{"formula": "WMoO6", "sg": "P4cc", "xc": "r2SCAN", "remark": "doubtful", "electron effective mass [m₀]": 0.27}
{"formula": "CdGeO₄Sn₂", "sg": "Cm", "case": "pressure: 3 GPa", "xc": "optB88-vdW", "electron effective mass [m₀]": 0.91}